{"compound": "CaIr2O6", "space_group": "P-31m, #162", "system": "(10-11) facet, 6.6 Å film", "method": "DFT (r2SCAN)", "remark": "doubtful", "surface energy σ [J m⁻²]": 0.93}
{"compound": "ordered Mg0.5Cd0.5S", "space_group": "Cm, #8", "method": "DFT (r2SCAN)", "formation energy from the elements [eV per atom]": -1.23}
{"compound": "Zr2PdS4", "space_group": "I41/amd", "system": "Se substituting for S, 1 in 16", "method": "DFT (PBEsol)", "a-axis length [Å]": 7.413, "lattice parameter c [Å]": 10.38, "average distance from the impurity site to the 4 nearest atoms [Å]": 2.620, "change in cell volume per atom [%]": 0.855}
{"compound": "MAX-phase Ta2GaC", "system": "Cl-on-C substitution, 1 in 8", "method": "DFT (r2SCAN)", "density of states N(E) averaged over approximately EF ± 0.4 eV [states/eV per atom]": 0.342}
{"compound": "TiRu3P2", "space_group": "Pmc2_1, #26", "system": "(0 1 0) facet, 20.4 Å film", "method": "DFT (r2SCAN)", "theoretical energy gap [eV]": 0.00}
{"compound": "RhPtGe", "space_group": "F-43m, #216", "system": "neutral Pt vacancy, 24-atom cell", "method": "r²SCAN-L", "density of states N(E) averaged over approximately EF ± 0.4 eV [states/eV per atom]": 0.406}
{"compound": "Hf2SnGeO8", "space_group": "Pmmm, #47", "system": "N-on-O substitution (next to 1 Hf and 2 Sn), 1 in 24", "method": "hybrid DFT (HSE06)", "theoretical max. energy gap near EF [eV]": 2.851, "theoretical ε(lowest unoccupied) − ε(highest occupied) [eV]": 2.851, "net spin magnetic moment per cell [Bohr magnetons]": 1, "maximum local spin moment [Bohr magnetons]": 0.754}
{"compound": "TiRuRhZn", "system": "(110)-oriented film, about 8 Å thick, with Ir for the outermost Rh", "method": "DFT (r2SCAN)", "vacuum work function [eV]": 4.72}
{"compound": "Y2Au4ZnGa3", "space_group": "P-4m2, #115", "system": "neutral Au vacancy (site 3 of 3), 30-atom cell, from the pure elements", "method": "hybrid DFT (HSE06)", "remark": "doubtful: it includes the strain energy of another functional's geometry", "defect formation energy [eV]": 1.28}
{"compound": "IrSb2", "space_group": "P2_1/c, #14", "system": "(0 0 1) facet, 12.2 Å film", "method": "SCAN", "remark": "doubtful: it includes the strain energy of another functional's geometry", "surface energy σ [J m⁻²]": 1.13}
{"compound": "Cr5BSi3", "space_group": "P6_3/mcm, #193", "system": "Al-on-Si substitution, 1 in 12", "method": "PBEsol+DMFT", "max. long-lived d moment (PM state) [Bohr magnetons]": 0.521, "highest instantaneous on-site magnetic moment of the d electrons [Bohr magnetons]": 1.956}
{"compound": "WO3", "space_group": "P4/nmm", "method": "hybrid DFT (HSE06)", "theoretical max. energy gap near EF [eV]": 1.760, "theoretical ε(lowest unoccupied) − ε(highest occupied) [eV]": 1.760, "experiment": "WO3 (P21/c): band gap 2.7 eV (n-type)"}
{"compound": "Nb5MoSn2", "space_group": "P-4m2", "system": "neutral Sn vacancy, 32-atom cell, from the pure elements", "method": "hybrid DFT (HSE06)", "remark": "doubtful: it includes the strain energy of another functional's geometry", "defect formation energy [eV]": 5.34}
{"compound": "BaZrO3", "space_group": "I4/mcm, #140", "system": "Ti-on-Ba substitution, 1 in 6", "method": "DFT (PBEsol)", "substitutional energy [eV]": 3.62}
{"compound": "FePt5", "space_group": "P-62m, #189", "system": "(10-10) facet, 8.2 Å film", "method": "DFT (PBEsol)", "theoretical energy gap [eV]": 0.00}
{"compound": "YHOSe", "space_group": "P21/m", "system": "(110) surface, 12.5 Å film", "method": "r²SCAN+D3(BJ)", "surface energy σ [J m⁻²]": 1.13}
{"compound": "Nb3S", "space_group": "C2, #5", "system": "Ta-on-Nb substitution (4-fold site), 1 in 24", "method": "SOGGA", "remark": "doubtful: it includes the strain energy of another functional's geometry", "substitutional energy [eV]": 0.32}
{"compound": "BaYIn2", "space_group": "P4/mmm, #123", "system": "neutral Y on the In site, 32-atom cell, from the pure elements", "method": "DFT (PBEsol)", "defect formation energy [eV]": 1.47}
{"compound": "CoCuAl2", "space_group": "Cmme, #67", "method": "WC", "V/N [Å^3/atom]": 12.2}
{"compound": "RuRh2Co", "space_group": "P4/mmm, #123", "method": "MACE-MPA-0 (machine-learned potential)", "V/N [Å^3/atom]": 13.5}
{"compound": "NiNbO4", "space_group": "I4_1md, #109", "method": "DFT (r2SCAN)", "CBM effective mass [mₑ]": 3.55}
{"compound": "KCuSe", "space_group": "P6_3/mmc, #194", "system": "(11-20) facet, 6.2 Å film", "method": "DFT (r2SCAN)", "electron affinity [eV]": 2.29}
{"compound": "NdTlS2", "space_group": "R-3m, #166", "method": "TM", "maximum local spin moment [Bohr magnetons]": 2.826}
{"compound": "ZrSnS4", "space_group": "Imma", "method": "HSE03", "theoretical minimum direct energy gap [eV]": 1.016}